Calculated properties

Within r²SCAN, HfW3C4 (R3m) is found to have a ΔEf of -0.30 eV atom⁻¹.

Within r²SCAN, calcite-type gallium borate (R-3c) is found to have a theoretical density of 4.96 g/cm³, an E_hull (compound itself excluded from the hull) of -29 meV/atom and a cohesive energy (E_coh) of 5.82 eV atom⁻¹.

Within r²SCAN, a neutral S vacancy in Sr6Cd2As2S5 (R-3m) is found to have a net magnetic moment of the vacancy supercell relative to the pristine supercell of 0.00 μB.

Within r²SCAN, LiTcO4 (lithium pertechnetate) (P-1) is found to have an elongation of the Wulff shape of 1.33, an equilibrium crystal shape (ECS) flatness of 1.11, a surface area fraction of the dominant form on the equilibrium crystal shape of 27 %, a weighted surface energy of the Wulff shape of 0.16 J/m2, a formation energy of a 5-nanometer particle of -1.772 eV atom⁻¹ and a sphericity Ψ of the equilibrium particle shape of 0.85.